La6BiAs3Te2 [P-1], K substituting for La (next to 3 As, 2 Bi and 1 Te), 1 in 18 | PET-OMat-S (machine-learned potential) | substitution energy E_sub: 2.18 eV
trigonal TaVC2 [P3], niobium dopant on a tantalum site (site 3 of 3), 1 out of 9 | HSE06 hybrid DFT | DOS within ~0.4 eV of EF: 0.346 states/eV per atom
tetragonal MoZr2Mg(110) slab [P4/mmm], 9.6 Å thick film | r2SCAN meta-GGA | calculated band gap: 0.00 eV
Cs2LiBiCl6 [Fm-3m], Zr substituting for Bi, 1 in 4 | r2SCAN meta-GGA | total spin moment ms of the cell: 0.999 Bohr magnetons | largest atomic spin magnetic moment: 0.713 Bohr magnetons
monoclinic Y2SrF8 [C2], chlorine dopant on a fluorine site (site 3 of 4), 1 out of 24 | r2SCAN meta-GGA | calculated widest gap in the density of states around EF: 6.932 eV | calculated HOMO-LUMO energy gap ΔEHL: 6.932 eV
trigonal ZnCd5S2Se4 [P31m], neutral antisite sulfur on the cadmium sublattice (next to 1 S and 3 Se), 36-atom supercell, referenced to the pure elements | HSE06 hybrid DFT (remark: doubtful: it includes the strain energy of another functional's geometry) | formation energy E_f: 4.02 eV
rhombohedral Fe2Ce5B6 [R-3m] | HISS (remark: doubtful: this method may have relaxed the cell to another structure than the given one) | DOS within ~0.4 eV of EF: 0.478 states/eV per atom
lisiguangite (BiPtCuS3) | HSE06 hybrid DFT | calculated band gap: 1.44 eV
KNaS [Pnma], I substituting for S, 1 in 8 | SOGGA | calculated widest gap in the density of states around EF: 2.176 eV | calculated HOMO-LUMO energy gap ΔEHL: 0.000 eV
Ca3In4Ge2 [P31m], Al substituting for In (12-fold site), 1 in 12 | r2SCAN meta-GGA | substitution energy E_sub: 0.24 eV
orthorhombic ZnRh2B(110) slab [Cmcm], 11.2 Å thick film | PET-OMat-S (machine-learned potential) | surface energy: 1.80 J/m²
hexagonal Al3PtMg3Ge2(10-10) slab [P-62m], 11.7 Å thick film | r2SCAN+SOC | surface energy: 0.94 J/m²